{"formula": "PdAs2", "sg": "No. 205", "case": "Sn substitutional on As, substituted fraction x = 1/16", "xc": "r2SCAN meta-GGA", "energy of substitution [eV]": 0.59}
{"formula": "In4AlGaN6", "sg": "No. 8", "xc": "PET-OMat-S (machine-learned potential)", "bulk modulus B [GPa]": 136}